Relaxed structures from a DFT study of a Si vacancy near the interface of Si2N2O on Si(001)

They can include metastable forms and reference structures, such as a clean host or a free molecule. Learned potentials proposed many of the starting structures, and made any amorphous part.

A periodic cell (H8N50O25Si160, charge +2), relaxed in HSE06:
243
Lattice="11.5491 0 0 0 11.5491 0 -0.0578 0.2343 28.0609" pbc="T T T"
O 7.332 7.594 0.073
N 11.263 0.186 0.178
O 5.892 3.112 0.163
Si 6.699 11.007 0.374
N 1.832 4.597 0.677
Si 1.324 0.093 0.848
Si 9.48 3.945 0.813
Si 5.869 7.617 0.815
Si 1.256 7.727 0.818
Si 9.672 0.084 0.966
Si 10.398 7.829 0.973
Si 2.854 3.211 1.054
Si 5.079 3.595 1.5
Si 1.776 5.797 1.987
Si 1.827 9.651 1.978
Si 9.61 5.907 2.115
Si 5.945 9.615 2.139
Si 9.358 2.047 2.246
Si 5.706 5.757 2.236
Si 9.748 9.691 2.266
Si 1.837 1.66 2.526
Si 3.82 9.864 3.23
Si 3.729 5.944 3.435
Si 5.112 2.243 3.46
Si 11.519 5.746 3.514
Si 7.702 5.874 3.518
Si 11.343 2.023 3.615
Si 7.8 9.639 3.595
Si 0.1 9.74 3.615
Si 7.502 2.014 3.773
Si 3.425 0.559 4.002
Si 4.039 4.003 4.79
Si 3.832 7.938 4.751
Si 0.035 7.739 4.862
Si 0.026 0.113 4.963
Si 0.022 3.917 4.952
Si 7.795 4.006 4.976
Si 7.728 7.745 4.955
Si 7.793 11.586 4.961
Si 2.097 0.232 6.099
Si 2.059 3.905 6.14
Si 1.972 7.831 6.201
Si 5.742 7.818 6.209
Si 9.691 3.965 6.335
Si 5.85 4.093 6.276
Si 9.679 7.76 6.284
Si 9.697 0.057 6.368
Si 6.104 0.12 6.543
Si 2.021 5.847 7.514
Si 2.017 9.807 7.498
Si 1.998 2.058 7.576
Si 5.776 2.15 7.627
Si 9.653 2.026 7.655
Si 5.789 5.944 7.674
Si 9.673 5.867 7.685
Si 5.754 9.686 7.667
Si 9.67 9.68 7.675
Si 0.11 5.83 8.937
Si 0.108 9.755 8.944
Si 0.064 2.031 8.959
Si 7.732 2.032 9.009
Si 3.866 2.064 8.996
Si 3.849 5.852 8.992
Si 7.726 5.879 9.018
Si 7.735 9.741 9.027
Si 3.837 9.754 9.011
Si 0.047 0.126 10.328
Si 0.101 7.771 10.257
Si 3.843 7.784 10.312
Si 7.692 0.135 10.385
Si 3.872 0.159 10.355
Si 0.057 3.932 10.362
Si 3.845 3.947 10.409
Si 7.695 3.945 10.4
Si 7.7 7.793 10.356
Si 9.699 7.773 11.588
Si 9.666 0.124 11.691
Si 1.951 0.188 11.717
Si 9.666 3.913 11.727
Si 1.957 7.785 11.693
Si 5.752 7.751 11.678
Si 5.761 0.148 11.757
Si 1.928 3.922 11.811
Si 5.764 3.904 11.777
Si 9.669 9.678 12.926
Si 1.937 9.764 12.948
Si 9.614 5.889 13.017
Si 5.719 9.693 12.968
Si 9.689 2 13.149
Si 5.772 5.844 13.092
Si 1.949 5.893 13.106
Si 5.747 2.027 13.24
Si 1.917 2.015 13.253
Si 7.697 9.548 14.173
Si 3.801 9.706 14.333
Si 0.03 9.843 14.275
Si 7.708 5.795 14.433
Si 11.518 6.007 14.376
Si 7.761 1.95 14.504
Si 3.877 5.816 14.496
Si -0.011 2.049 14.678
Si 3.813 1.99 14.698
Si 7.672 11.369 15.565
Si 3.785 7.811 15.718
Si 7.61 7.76 15.707
Si -0.011 8.01 15.66
Si 0.01 4.199 15.833
Si 7.825 3.904 15.878
Si 3.807 11.441 15.906
Si 11.45 11.502 15.938
Si 3.819 4.011 16.063
Si 9.557 8.232 16.894
Si 5.86 10.678 16.872
Si 1.859 7.867 17.086
Si 5.663 8.162 17.057
Si 9.365 11.117 17.15
Si 5.897 3.666 17.215
Si 9.734 4.431 17.291
Si 1.809 4.643 17.317
Si 1.833 11.099 17.266
O 9.273 1.002 17.98
N 1.7 6.299 18.02
N 1.904 9.442 17.99
N 9.099 9.593 18.035
N 6.068 2.184 18.242
H 10.055 3.354 18.249
Si 9.768 6.586 18.441
O 5.337 7.251 18.427
O 1.516 3.492 18.47
N 1.94 0.651 18.61
N 6.291 4.676 18.621
Si 6.147 0.483 18.702
N 8.258 7.156 19.073
Si 1.734 2.204 19.42
Si 5.494 5.96 19.427
Si 8.834 1.451 19.461
Si 6.621 3.243 19.494
Si 8.299 8.85 19.462
N 11.027 7.036 19.611
N 4.858 11.189 19.581
Si 3.322 0.333 19.705
Si 1.122 6.545 19.673
Si 1.672 9.441 19.7
N 7.482 0.471 19.85
N 8.23 3.008 19.933
H 7.904 6.675 19.893
N 3.368 2.037 19.982
N 4.098 5.115 19.996
O 6.821 9.376 19.956
O 0.103 9.633 20.078
N 2.125 7.89 20.336
O 10.114 1.17 20.414
N 2.551 10.617 20.62
Si 4.107 3.406 20.664
Si 10.842 8.368 20.71
Si 5.499 9.991 20.748
O 5.699 3.098 20.843
N 1.34 5.307 20.784
N 0.804 2.499 20.93
O 6.241 6.436 20.854
N 9.23 8.788 20.919
Si 2.995 5.463 21.242
Si 10.833 2.077 21.55
N 4.745 8.567 21.48
Si 7.463 0.328 21.559
Si 8.419 3.261 21.642
O 10.027 3.496 21.758
Si 1.33 3.905 21.8
Si 3.082 8.114 21.809
N 3.052 3.871 21.893
N 5.994 11.137 21.98
H 7.677 4.432 22.086
Si 5.903 7.384 22.16
O 11.471 8.065 22.177
Si 2.409 10.764 22.29
N 8.666 10.955 22.314
N 8.02 1.762 22.442
N 3.074 6.566 22.517
Si 8.666 9.267 22.456
N 7.223 8.335 22.797
O 1.063 11.434 22.823
O 3.591 11.666 22.85
N 2.526 9.229 22.967
Si 5.133 0.298 23.247
N 10.726 1.421 23.166
Si 9.129 0.715 23.333
H 5.942 2.581 23.258
N 5.137 2.01 23.458
N 0.772 4.288 23.453
N 5.364 6.307 23.556
Si 11.033 8.003 23.73
H 6.941 8.541 23.754
Si 0.763 1.086 23.861
N 9.729 9.128 23.881
N 2.126 2.139 23.985
Si 3.737 5.939 24.001
N 10.402 6.452 23.989
O 7.783 5.657 24.115
Si 3.796 2.583 24.312
N 3.436 4.291 24.488
Si 11.272 5.088 24.463
Si 2.119 9.319 24.614
Si 1.823 3.687 24.718
Si 6.379 5.908 24.847
N 0.831 8.138 24.8
N 5.472 11.335 24.841
Si 9.134 5.844 24.92
H 1.621 10.622 24.948
N 8.57 11.604 24.86
N 9.888 4.314 25.133
H 5.203 10.407 25.142
Si 9.231 10.058 25.229
O 0.491 0.729 25.423
N 3.184 6.776 25.414
O 6.415 7.272 25.747
O 3.414 9.304 25.686
O 6.161 4.655 25.886
N 0.673 5.498 25.907
Si 1.491 6.961 25.851
Si 5.404 1 26.036
N 4.024 1.986 25.98
N 6.855 1.978 26.135
O 8.09 9.254 26.079
Si 8.255 1.008 26.271
O 8.864 6.701 26.276
O 10.415 10.482 26.261
N 9.768 1.756 26.419
N 1.547 3.206 26.395
Si 10.943 0.471 26.541
Si 9.758 3.444 26.569
Si 7.7 7.782 26.579
Si 3.499 7.972 26.621
Si 6.779 3.53 26.924
Si 2.74 2.164 27.114
Si 0.814 4.447 27.335
N 1.927 7.734 27.329
N 8.349 3.911 27.476
O 5.448 11.673 27.474
O 2.25 0.674 27.633
O 4.648 8.03 27.743
H 9.868 8.245 27.655
N 10.802 4.006 27.82
N 8.168 11.707 27.888

A periodic cell (H8N50O25Si160, charge +2), relaxed in HSE06:
243
Lattice="11.5491 0 0 0 11.5491 0 -0.0578 0.2343 28.0609" pbc="T T T"
O 7.346 7.582 0.077
N 11.264 0.16 0.171
O 5.91 3.099 0.178
Si 6.695 11.003 0.383
N 1.843 4.666 0.646
Si 1.321 0.107 0.841
Si 9.485 3.954 0.816
Si 5.882 7.607 0.817
Si 1.294 7.792 0.837
Si 9.67 0.07 0.965
Si 2.911 3.324 0.988
Si 10.428 7.846 0.976
Si 5.119 3.593 1.521
Si 1.793 5.843 1.997
Si 1.876 9.717 2.05
Si 9.622 5.92 2.112
Si 9.315 2.044 2.231
Si 5.971 9.588 2.152
Si 1.602 1.9 2.322
Si 5.724 5.756 2.258
Si 9.749 9.688 2.272
Si 3.89 9.803 3.324
Si 5.023 2.204 3.472
Si 11.526 5.763 3.512
Si 3.736 5.9 3.45
Si 7.718 5.876 3.53
Si 7.814 9.645 3.61
Si 0.097 9.746 3.62
Si 11.279 2.068 3.666
Si 7.467 1.989 3.764
Si 3.991 0.236 4.626
Si 4.017 3.968 4.812
Si 3.846 7.862 4.783
Si 0.035 7.744 4.874
Si 0.034 0.109 4.962
Si 0.004 3.959 4.985
Si 7.76 3.989 4.965
Si 7.722 7.744 4.964
Si 7.753 11.579 4.986
Si 2.062 0.195 6.145
Si 5.78 0.103 6.248
Si 2.041 3.885 6.168
Si 1.97 7.813 6.217
Si 5.746 7.806 6.24
Si 9.673 0.075 6.341
Si 9.656 3.964 6.344
Si 5.83 4.055 6.3
Si 9.673 7.765 6.29
Si 2.012 5.833 7.534
Si 1.992 9.777 7.536
Si 1.993 2.038 7.603
Si 5.795 2.067 7.584
Si 5.75 9.734 7.614
Si 9.641 2.024 7.663
Si 5.789 5.922 7.679
Si 9.654 5.87 7.69
Si 9.657 9.695 7.666
Si 0.094 5.817 8.945
Si 0.05 2.022 8.969
Si 7.698 2.034 8.989
Si 3.892 2.054 8.978
Si 3.851 5.843 9
Si 7.717 5.875 9.031
Si 0.079 9.741 8.959
Si 3.852 9.744 8.994
Si 7.692 9.743 8.988
Si 0.04 0.116 10.336
Si 3.87 0.15 10.343
Si 0.084 7.758 10.267
Si 3.844 7.782 10.309
Si 7.695 7.809 10.34
Si 7.69 0.131 10.365
Si 0.05 3.922 10.371
Si 3.849 3.93 10.403
Si 7.697 3.927 10.396
Si 9.679 7.762 11.592
Si 5.763 0.142 11.746
Si 9.652 0.117 11.687
Si 1.953 0.181 11.712
Si 9.656 3.908 11.734
Si 5.753 7.748 11.674
Si 1.954 7.78 11.687
Si 1.931 3.913 11.807
Si 5.767 3.899 11.775
Si 9.666 9.673 12.925
Si 1.935 9.759 12.945
Si 9.613 5.883 13.021
Si 5.72 9.691 12.964
Si 9.686 1.991 13.149
Si 5.772 5.839 13.089
Si 1.949 5.888 13.102
Si 5.746 2.02 13.233
Si 1.916 2.008 13.25
Si 7.695 9.544 14.173
Si 3.801 9.702 14.329
Si 0.029 9.839 14.272
Si 7.706 5.789 14.434
Si 11.518 6.003 14.374
Si 7.758 1.945 14.503
Si 3.877 5.813 14.492
Si -0.012 2.043 14.675
Si 3.814 1.986 14.693
Si 7.673 11.365 15.565
Si 3.787 7.808 15.715
Si 7.61 7.755 15.707
Si -0.009 8.006 15.658
Si 0.011 4.195 15.831
Si 7.825 3.899 15.878
Si 3.807 11.439 15.902
Si 11.451 11.497 15.936
Si 3.819 4.008 16.059
Si 9.558 8.228 16.893
Si 5.86 10.674 16.87
Si 1.861 7.865 17.082
Si 5.664 8.16 17.056
Si 9.367 11.114 17.148
Si 5.897 3.664 17.214
Si 9.736 4.426 17.29
Si 1.81 4.639 17.313
Si 1.834 11.097 17.262
O 9.277 0.998 17.983
N 1.703 6.297 18.019
N 1.907 9.441 17.99
N 9.101 9.59 18.036
N 6.068 2.182 18.245
H 10.055 3.353 18.253
Si 9.769 6.582 18.438
O 5.34 7.251 18.431
O 1.518 3.494 18.475
N 1.943 0.651 18.609
N 6.291 4.674 18.623
Si 6.149 0.48 18.699
N 8.261 7.152 19.077
Si 1.736 2.203 19.418
Si 5.497 5.96 19.427
Si 8.836 1.45 19.461
Si 6.621 3.241 19.495
Si 8.302 8.846 19.46
N 11.03 7.036 19.611
N 4.861 11.189 19.584
Si 3.325 0.333 19.702
Si 1.125 6.546 19.668
Si 1.675 9.441 19.698
N 7.484 0.469 19.851
N 8.23 3.006 19.935
H 7.912 6.671 19.9
N 3.369 2.036 19.985
N 4.099 5.117 20
O 6.825 9.374 19.961
O 0.109 9.633 20.082
N 2.129 7.889 20.336
O 10.114 1.17 20.419
N 2.555 10.618 20.619
Si 4.107 3.408 20.662
Si 10.846 8.366 20.708
Si 5.503 9.99 20.748
O 5.699 3.098 20.847
N 1.342 5.311 20.786
N 0.804 2.5 20.933
O 6.242 6.433 20.86
N 9.234 8.787 20.919
Si 2.998 5.465 21.245
N 4.748 8.567 21.484
Si 7.465 0.327 21.558
Si 10.834 2.078 21.551
Si 8.421 3.261 21.641
O 10.028 3.496 21.764
Si 1.33 3.909 21.795
Si 3.084 8.115 21.806
N 3.053 3.872 21.895
N 5.998 11.135 21.984
H 7.677 4.43 22.088
Si 5.906 7.384 22.161
O 11.476 8.065 22.178
Si 2.413 10.765 22.287
N 8.667 10.954 22.316
N 8.022 1.761 22.444
N 3.076 6.568 22.522
Si 8.668 9.265 22.453
N 7.226 8.332 22.799
O 1.066 11.431 22.826
O 3.593 11.665 22.857
N 2.529 9.231 22.965
Si 5.136 0.295 23.249
N 10.729 1.421 23.17
H 5.939 2.582 23.222
Si 9.129 0.714 23.332
N 5.147 2.008 23.462
N 0.778 4.297 23.458
N 5.365 6.31 23.565
Si 11.037 8.007 23.73
H 6.943 8.545 23.754
Si 0.766 1.084 23.86
N 9.729 9.128 23.88
N 2.134 2.135 23.985
Si 3.738 5.946 24.005
N 10.403 6.455 23.989
O 7.785 5.641 24.128
Si 3.806 2.588 24.304
N 3.442 4.293 24.486
Si 11.28 5.1 24.47
Si 2.131 9.326 24.61
Si 1.832 3.683 24.7
N 0.834 8.155 24.804
N 5.471 11.337 24.847
Si 9.14 5.842 24.924
Si 6.38 5.905 24.854
N 8.57 11.602 24.862
H 1.65 10.633 24.954
N 9.903 4.315 25.142
H 5.187 10.414 25.15
Si 9.23 10.055 25.225
O 0.501 0.736 25.429
N 3.179 6.774 25.427
O 3.435 9.302 25.675
O 6.422 7.269 25.753
O 6.157 4.656 25.901
N 0.651 5.538 25.925
Si 1.487 6.989 25.867
Si 5.407 1.002 26.041
N 4.028 1.995 25.98
N 6.859 1.979 26.14
O 8.095 9.253 26.085
Si 8.255 1.004 26.274
O 8.874 6.701 26.279
O 10.421 10.476 26.25
N 9.77 1.75 26.425
N 1.547 3.232 26.386
Si 10.942 0.463 26.532
Si 9.767 3.439 26.573
Si 7.708 7.779 26.582
Si 3.513 7.977 26.62
Si 6.787 3.53 26.929
Si 2.739 2.185 27.096
Si 0.805 4.476 27.322
N 1.94 7.773 27.339
N 8.359 3.914 27.476
O 5.447 11.679 27.481
O 2.267 0.704 27.65
H 9.916 8.247 27.649
O 4.662 8.025 27.743
N 10.816 3.988 27.834
N 8.166 11.699 27.889

A periodic cell (H8N50O25Si160, charge +1, net moment 1 μB), relaxed in HSE06:
243
Lattice="11.5491 0 0 0 11.5491 0 -0.0578 0.2343 28.0609" pbc="T T T"
O 7.348 7.539 0.092
N 11.303 0.23 0.161
O 6.029 2.945 0.208
N 3.459 3.365 0.337
Si 6.716 11.005 0.377
Si 9.457 3.926 0.763
Si 5.871 7.577 0.827
Si 1.352 0.359 0.902
Si 1.351 7.785 0.906
Si 9.698 0.102 0.96
Si 10.474 7.822 1.009
Si 2.039 4.071 1.12
Si 4.898 3.438 1.266
Si 1.882 9.845 2.016
Si 9.637 5.89 2.103
Si 5.968 9.587 2.144
Si 9.227 2.066 2.233
Si 5.63 5.651 2.165
Si 1.384 2.187 2.339
Si 9.767 9.701 2.253
Si 1.942 6.019 2.37
Si 3.889 9.878 3.331
Si 4.839 2.261 3.405
Si 7.666 5.841 3.465
Si 11.494 5.82 3.603
Si 7.817 9.671 3.59
Si 0.103 9.801 3.614
Si 7.321 2.045 3.692
Si 11.116 2.1 3.703
Si 3.884 6.029 3.655
Si 3.989 0.297 4.652
Si 7.708 0.085 4.941
Si 3.997 4.001 4.86
Si 7.727 3.994 4.949
Si 7.704 7.743 4.917
Si 0.006 7.816 4.907
Si 3.91 8.002 4.876
Si 11.53 0.162 4.964
Si 11.495 3.976 5.025
Si 2.032 0.235 6.123
Si 5.764 0.125 6.244
Si 2.005 3.916 6.177
Si 1.965 7.857 6.228
Si 9.62 0.104 6.325
Si 5.822 4.063 6.32
Si 9.633 7.803 6.294
Si 5.792 7.877 6.295
Si 9.601 3.999 6.365
Si 1.99 5.866 7.536
Si 1.968 9.825 7.535
Si 1.975 2.061 7.604
Si 5.796 2.078 7.6
Si 9.615 2.045 7.665
Si 5.782 5.948 7.682
Si 9.622 5.906 7.699
Si 9.606 9.735 7.669
Si 5.772 9.793 7.656
Si 0.071 5.848 8.944
Si 0.048 9.77 8.947
Si 0.031 2.045 8.963
Si 3.879 2.072 8.975
Si 7.687 2.054 9.008
Si 3.837 5.867 8.997
Si 7.697 5.906 9.05
Si 3.837 9.774 8.989
Si 7.684 9.783 9.035
Si 0.022 0.139 10.335
Si 3.859 0.173 10.347
Si 0.063 7.788 10.263
Si 3.83 7.808 10.304
Si 7.687 0.166 10.4
Si 0.034 3.944 10.367
Si 3.84 3.95 10.399
Si 7.688 3.95 10.405
Si 7.679 7.835 10.36
Si 9.668 7.78 11.601
Si 9.65 0.139 11.704
Si 1.94 0.197 11.709
Si 9.648 3.927 11.739
Si 1.938 7.8 11.68
Si 5.734 7.769 11.68
Si 5.747 0.161 11.757
Si 1.919 3.93 11.801
Si 5.754 3.916 11.777
Si 9.658 9.689 12.932
Si 1.927 9.774 12.944
Si 9.606 5.899 13.025
Si 5.708 9.708 12.971
Si 1.94 5.904 13.096
Si 5.761 5.855 13.089
Si 1.907 2.023 13.248
Si 5.736 2.038 13.239
Si 9.682 2.01 13.158
Si 7.687 9.558 14.177
Si 3.791 9.711 14.332
Si 0.023 9.845 14.274
Si 7.697 5.802 14.434
Si 11.512 6.01 14.374
Si 7.751 1.955 14.506
Si 3.869 5.822 14.491
Si 3.805 1.996 14.695
Si -0.015 2.052 14.679
Si 7.666 11.375 15.573
Si 3.785 7.814 15.716
Si 7.606 7.766 15.709
Si -0.012 8.011 15.657
Si 0.011 4.2 15.83
Si 7.821 3.909 15.875
Si 3.801 11.446 15.904
Si 11.448 11.501 15.938
Si 3.82 4.015 16.061
Si 9.557 8.23 16.894
Si 5.853 10.681 16.875
Si 1.858 7.863 17.077
Si 5.661 8.165 17.059
Si 5.901 3.668 17.216
Si 9.366 11.114 17.15
Si 9.735 4.429 17.285
Si 1.812 4.637 17.309
Si 1.831 11.093 17.26
O 9.282 0.998 17.986
N 1.701 6.294 18.014
N 1.903 9.436 17.986
N 9.102 9.588 18.042
N 6.077 2.183 18.247
H 10.048 3.356 18.249
Si 9.769 6.579 18.435
O 5.343 7.251 18.434
O 1.522 3.484 18.465
N 1.941 0.638 18.612
N 6.305 4.676 18.625
Si 6.149 0.48 18.706
N 8.262 7.145 19.076
Si 1.742 2.192 19.407
Si 5.503 5.959 19.429
Si 8.841 1.443 19.465
Si 6.634 3.242 19.495
Si 8.307 8.838 19.464
N 11.03 7.027 19.611
N 4.864 11.184 19.596
Si 3.324 0.32 19.707
Si 1.125 6.539 19.662
Si 1.67 9.431 19.692
N 7.488 0.464 19.852
N 8.239 2.999 19.943
H 7.918 6.665 19.902
N 3.377 2.027 19.97
N 4.104 5.111 19.987
O 6.83 9.366 19.961
O 0.102 9.622 20.076
N 2.128 7.882 20.332
O 10.118 1.154 20.421
N 2.548 10.6 20.615
Si 4.115 3.398 20.651
Si 10.849 8.355 20.713
O 5.707 3.098 20.84
N 1.343 5.299 20.772
Si 5.511 9.981 20.751
N 0.808 2.481 20.916
O 6.242 6.428 20.866
N 9.235 8.764 20.926
Si 2.998 5.454 21.231
N 4.75 8.56 21.483
Si 7.481 0.31 21.56
Si 10.846 2.055 21.555
Si 8.433 3.242 21.651
O 10.041 3.475 21.766
Si 1.334 3.891 21.773
Si 3.086 8.105 21.803
N 3.053 3.86 21.871
N 6.019 11.113 21.988
H 7.692 4.412 22.102
Si 5.906 7.378 22.171
O 11.489 8.067 22.181
Si 2.415 10.742 22.286
N 8.692 10.937 22.302
N 8.038 1.741 22.45
N 3.078 6.556 22.508
Si 8.675 9.251 22.461
N 7.231 8.322 22.807
O 1.075 11.41 22.831
O 3.604 11.656 22.803
N 2.537 9.212 22.976
Si 5.136 0.284 23.231
N 10.749 1.399 23.174
Si 9.147 0.687 23.335
H 5.999 2.532 23.291
N 5.154 1.997 23.414
N 0.778 4.26 23.428
N 5.36 6.321 23.577
Si 11.036 7.986 23.73
H 6.957 8.521 23.767
Si 0.796 1.07 23.865
N 10.387 6.434 23.941
N 9.734 9.108 23.888
N 2.172 2.115 23.952
Si 3.733 5.943 23.998
O 7.759 5.619 24.132
Si 3.838 2.588 24.29
N 3.452 4.289 24.444
Si 11.264 5.072 24.417
Si 2.114 9.298 24.621
Si 1.85 3.662 24.665
N 0.823 8.128 24.821
N 5.43 11.325 24.835
N 8.56 11.555 24.845
Si 9.132 5.825 24.897
Si 6.364 5.891 24.871
H 1.627 10.606 24.945
N 9.88 4.287 25.068
H 5.145 10.404 25.142
Si 9.249 10.033 25.242
O 0.547 0.733 25.437
N 3.164 6.755 25.423
O 3.389 9.279 25.714
O 6.437 7.252 25.766
O 6.113 4.633 25.905
N 0.616 5.507 25.871
Si 1.47 6.946 25.881
Si 5.422 0.993 26.027
N 4.107 2.062 25.973
N 6.882 1.952 26.073
O 8.129 9.225 26.117
O 10.443 10.49 26.249
Si 8.267 0.971 26.25
N 1.596 3.228 26.338
O 8.893 6.683 26.26
N 9.772 1.733 26.353
Si 10.971 0.48 26.532
Si 9.719 3.419 26.502
Si 7.726 7.75 26.603
Si 3.499 7.939 26.639
Si 6.778 3.483 26.895
Si 2.913 2.439 27.142
Si 0.744 4.404 27.25
N 8.333 3.915 27.408
N 1.945 7.669 27.386
O 5.473 11.672 27.461
N 10.751 3.955 27.75
O 4.672 8.023 27.728
H 10.007 8.201 27.66
O 2.397 1.032 27.82
N 8.186 11.703 27.873

A periodic cell (H8N50O25Si160), relaxed in HSE06:
243
Lattice="11.5491 0 0 0 11.5491 0 -0.0578 0.2343 28.0609" pbc="T T T"
O 7.331 7.52 0.104
N 11.384 0.163 0.212
O 6.164 3.073 0.317
Si 6.614 11.461 0.631
Si 9.609 3.96 0.824
N 1.92 4.539 0.764
Si 5.857 7.604 0.84
Si 1.257 7.697 0.824
Si 1.436 0.059 0.928
Si 9.748 0.103 0.98
Si 10.402 7.846 0.977
Si 2.967 3.161 1.168
Si 6.208 2.056 1.664
Si 1.784 5.793 2.027
Si 1.857 9.602 2.032
Si 9.595 5.934 2.116
Si 5.929 9.646 2.072
Si 9.75 2.075 2.238
Si 5.641 5.769 2.322
Si 9.732 9.702 2.262
Si 4.684 3.569 2.597
Si 2.114 1.539 2.696
Si 3.846 9.809 3.301
Si 7.792 2.117 3.446
Si 11.496 5.757 3.522
Si 7.669 5.954 3.518
Si 3.668 6.105 3.517
Si 7.745 9.682 3.546
Si 0.069 9.727 3.615
Si 0.053 2.004 3.663
Si 3.496 0.271 4.489
Si 7.593 0.16 4.778
Si 7.718 4.009 4.846
Si 3.895 4.13 4.766
Si 3.77 8.004 4.836
Si 11.534 7.743 4.879
Si 7.682 7.817 4.944
Si 11.439 0.082 4.98
Si 11.521 3.929 4.959
Si 5.542 0.271 5.972
Si 1.862 0.1 6.213
Si 9.47 0.107 6.247
Si 1.97 3.918 6.159
Si 5.77 4.07 6.178
Si 1.894 7.832 6.25
Si 5.697 7.871 6.217
Si 9.585 3.956 6.273
Si 9.614 7.791 6.28
Si 5.699 2.103 7.488
Si 1.961 5.843 7.54
Si 5.643 9.881 7.463
Si 1.911 2.031 7.564
Si 9.556 2.03 7.61
Si 5.741 5.936 7.597
Si 9.6 5.864 7.639
Si 9.543 9.744 7.619
Si 1.867 9.752 7.608
Si 11.519 2.042 8.927
Si 3.823 2.075 8.926
Si 7.605 2.054 8.92
Si 0.026 5.833 8.924
Si 3.804 9.782 8.947
Si 7.567 9.801 8.91
Si 3.824 5.86 8.966
Si 7.654 5.886 8.976
Si 11.494 9.764 8.966
Si 11.52 0.148 10.321
Si 3.819 0.178 10.31
Si 7.622 0.163 10.323
Si -0.017 3.934 10.345
Si 7.63 3.94 10.349
Si -0.007 7.773 10.252
Si 3.816 7.812 10.265
Si 7.611 7.844 10.267
Si 3.8 3.944 10.368
Si 1.905 7.806 11.636
Si 9.589 7.786 11.56
Si 9.583 0.146 11.662
Si 1.902 0.202 11.684
Si 5.709 0.162 11.721
Si 5.714 3.911 11.749
Si 9.589 3.924 11.703
Si 5.706 7.767 11.65
Si 1.879 3.93 11.773
Si 5.684 9.709 12.947
Si 9.615 9.696 12.899
Si 1.901 9.775 12.918
Si 9.551 5.902 12.992
Si 9.635 2.012 13.13
Si 1.909 5.911 13.065
Si 5.728 5.854 13.065
Si 1.879 2.027 13.228
Si 5.706 2.035 13.216
Si 7.659 9.571 14.168
Si -0.008 9.849 14.246
Si 11.475 6.021 14.34
Si 3.767 9.713 14.315
Si 7.66 5.807 14.419
Si 7.718 1.961 14.493
Si 3.837 5.826 14.474
Si 3.778 1.998 14.681
Si 11.501 2.057 14.653
Si -0.033 8.018 15.641
Si 7.65 11.385 15.572
Si 3.765 7.819 15.708
Si 7.588 7.773 15.698
Si -0.007 4.213 15.808
Si 7.801 3.919 15.862
Si 3.785 11.447 15.896
Si 11.434 11.505 15.921
Si 3.805 4.017 16.055
Si 9.542 8.236 16.89
Si 5.841 10.691 16.879
Si 1.839 7.871 17.077
Si 5.647 8.17 17.053
Si 9.359 11.125 17.147
Si 5.895 3.671 17.218
Si 9.72 4.445 17.27
Si 1.795 4.643 17.305
Si 1.819 11.103 17.265
O 9.296 1.001 17.999
N 1.691 6.301 18.016
N 1.888 9.444 17.992
N 9.097 9.599 18.036
N 6.09 2.188 18.248
H 10.03 3.363 18.224
Si 9.773 6.593 18.439
O 5.341 7.253 18.426
O 1.503 3.491 18.462
N 1.941 0.653 18.614
N 6.312 4.682 18.622
Si 6.161 0.486 18.718
N 8.272 7.163 19.089
Si 1.739 2.21 19.42
Si 5.508 5.964 19.429
Si 8.858 1.449 19.481
Si 6.648 3.249 19.495
Si 8.312 8.858 19.474
N 11.037 7.033 19.616
N 4.868 11.198 19.599
Si 3.327 0.336 19.708
Si 1.136 6.542 19.679
Si 1.68 9.438 19.707
N 7.505 0.469 19.866
N 8.251 3.006 19.95
H 7.923 6.683 19.912
N 3.379 2.044 19.97
N 4.115 5.113 19.989
O 6.832 9.379 19.963
O 0.115 9.625 20.101
N 2.145 7.889 20.34
O 10.134 1.171 20.44
N 2.557 10.618 20.621
Si 4.13 3.403 20.665
Si 10.848 8.358 20.723
O 5.721 3.1 20.837
N 1.365 5.306 20.791
Si 5.519 10 20.764
N 0.821 2.5 20.937
O 6.25 6.44 20.86
N 9.243 8.803 20.932
Si 3.021 5.463 21.243
N 4.772 8.574 21.5
Si 7.497 0.326 21.584
Si 10.856 2.075 21.582
Si 8.437 3.255 21.664
O 10.044 3.495 21.779
Si 1.366 3.896 21.814
Si 3.108 8.119 21.816
N 3.085 3.873 21.895
N 6.024 11.14 21.984
H 7.692 4.427 22.098
Si 5.931 7.378 22.183
O 11.47 8.031 22.187
Si 2.426 10.771 22.297
N 8.694 10.957 22.354
N 8.048 1.758 22.47
N 3.13 6.567 22.514
Si 8.695 9.269 22.487
N 7.263 8.312 22.818
O 1.103 11.476 22.832
O 3.62 11.673 22.826
N 2.529 9.23 22.969
Si 5.156 0.324 23.238
N 10.756 1.428 23.202
Si 9.154 0.714 23.39
N 5.13 2.038 23.417
H 5.988 2.567 23.378
N 0.821 4.275 23.446
N 5.42 6.29 23.58
Si 11.044 7.977 23.747
H 7.036 8.428 23.803
Si 0.811 1.114 23.896
N 9.76 9.12 23.906
N 2.159 2.179 24.025
Si 3.791 5.943 24.006
N 10.421 6.427 24.02
O 7.815 5.589 24.165
Si 3.825 2.595 24.345
Si 11.307 5.057 24.442
N 3.487 4.311 24.51
Si 2.111 9.301 24.621
Si 1.865 3.751 24.8
N 0.853 8.087 24.797
N 5.54 11.373 24.806
Si 6.419 5.888 24.901
H 1.545 10.578 24.925
N 8.623 11.598 24.919
Si 9.169 5.798 24.966
N 9.953 4.279 25.138
H 5.49 10.411 25.103
Si 9.286 10.054 25.277
N 3.237 6.805 25.394
O 0.58 0.722 25.452
O 6.482 7.288 25.734
O 3.374 9.327 25.716
N 0.839 5.38 25.834
Si 1.548 6.917 25.831
N 4.12 1.996 25.997
O 6.216 4.668 25.994
Si 5.497 0.991 26.052
N 6.948 1.992 26.132
O 8.171 9.228 26.132
O 8.896 6.662 26.312
O 10.5 10.469 26.279
Si 8.331 0.996 26.374
N 9.874 1.732 26.446
N 1.684 3.171 26.474
Si 11.044 0.451 26.585
Si 9.868 3.418 26.586
Si 7.745 7.765 26.63
Si 3.509 7.983 26.63
Si 6.901 3.514 26.978
Si 2.886 2.152 27.19
N 1.938 7.671 27.329
Si 0.944 4.408 27.386
O 5.53 11.639 27.418
N 8.48 3.899 27.487
O 2.376 0.678 27.725
O 4.667 8.009 27.724
H 9.888 8.237 27.65
N 10.911 4.057 27.799
N 8.21 0.255 27.986
